Ag4LiZn4 (#139) was studied in DFT (r2SCAN), where its crystal density equals 8.421 g cm⁻³, its ⟨d_NN⟩ equals 2.690 Å, its lattice parameter a equals 8.285 Å, its c-axis lattice parameter equals 4.022 Å and its average of the 12 shortest interatomic distances from the Li site equals 2.744 Å.
Within PET-OMat-S (machine-learned potential), MoPt5 (#123) is found to have a second-order elastic constant C44 of 87.01 GPa, a Voigt-Reuss-Hill Poisson ratio ν_VRH of 0.348, an isotropic aggregate V_P of 4.292 km/s, a transverse elastic wave velocity in the polycrystal of 2.071 km/s and a Debye temperature Θ_D from the average sound velocity of 277.8 K.
Within PET-OMat-S (machine-learned potential), Ba3Fe2NbS9 (#164) is found to have a formation energy of -1.06 eV/atom.
HgMg2S4Zn (#121) (+2.25% shear strain between [100] and [001]) was studied in vdW-DF-cx, where its CBM effective mass equals 0.19 m0.
Within DFT (PBEsol), NaSbF6 (sodium hexafluoroantimonate(V)) (#225) (remark: without LO-TO splitting) is found to have a top zone-centre optical mode of 649 cm^-1.
Within DFT (r2SCAN), CaSe6Zn5 (#12) (remark: doubtful) is found to have a harmonic average of the effective mass of holes over crystal directions of 0.698 m0.
B3Ga2NP4 (#160) was studied in DFT (r2SCAN), where its formation energy equals 0.00 eV/atom.
Within r²SCAN+rVV10, Co3NiAl4 (P3m1) is found to have a density of electronic states g(E) within roughly 0.2 eV on either side of the Fermi level of 0.598 states/eV per atom, a degree of spin polarisation around E_F of -40.68 %, a Hill shear modulus of 58.97 GPa, an aggregate Young's modulus Y (VRH) of 154.1 GPa, a second-order elastic constant C11 of 234.7 GPa and a second-order elastic constant C12 of 103.6 GPa.
Within DFT (PBEsol), CuPN2 (I-42d) (-2.4% uniaxial strain along [001], other dimensions held) is found to have a harmonic average of the effective mass of holes over crystal directions of 1.751 m0, a median optical excitation energy of 7.450 eV, a total energy per atom referenced to zero strain of 6.419 meV/atom and a uniaxial stress σ (positive in tension) of -8.770 GPa.
Ge2Ni3Zr (#194) was studied in DFT (PBEsol), where its formation energy equals -0.59 eV/atom.
BSSe (#2) was studied in rVV10, where its formation energy equals -0.25 eV/atom.
YFe2 (Fd-3m) was studied in MS-B86bl, where its density of electronic states g(E) within roughly 0.2 eV on either side of the Fermi level equals 0.996 states/eV per atom, its degree of spin polarisation around E_F equals -61.06 % and its maximum local spin moment equals 2.312 μ_B. In experiments on YFe2 (Fd-3m), the ordered moment is 1.77 μB (cubic, for Fe, from net magnetization and neutron Y moment).
Within DFT (r2SCAN), TiPt5P (P4/mmm) (+3% biaxial strain in the (001) plane) is found to have a lattice parameter a of 4.054 Å, a c-axis lattice parameter of 6.662 Å, a crystal density of 15.99 g cm⁻³, a ⟨d_NN⟩ of 2.566 Å, a shortest Ti nearest-neighbour distance of 2.778 Å and a largest Ti–ligand distance in the first coordination shell of 2.867 Å.
LuNb2ScSi2 (#99) was studied in OFR2, where its density of electronic states g(E) within roughly 0.4 eV on either side of the Fermi level equals 0.759 states/eV per atom.
RuNi2Ga (P4/mmm) was studied in DFT (PBEsol) (remark: doubtful), where its total magnetic moment per atom equals 0.05 μ_B/atom.
Within SevenNet-l3i5 (machine-learned potential), Pt2Si2TiZr (#115) is found to have a Hill shear modulus of 36.86 GPa, an aggregate Young's modulus Y (VRH) of 102.2 GPa, a second-order elastic constant C11 of 205.0 GPa, a second-order elastic constant C12 of 121.0 GPa, a second-order elastic constant C13 of 128.8 GPa and a second-order elastic constant C33 of 183.7 GPa.